Zr-doped anatase TiO2 (1 Zr replacing Ti per 8 f.u.), (001) film at +2% biaxial strain, space group P2, the ideal anatase cell's axes a ≤ b by r²SCAN+rVV10 (remark: not checked against measurements; the cell is polar, so this may be a frozen ferroelectric's response; includes local shifts around the defects) => ionic polarisation using formal charges 2.2 μC/cm²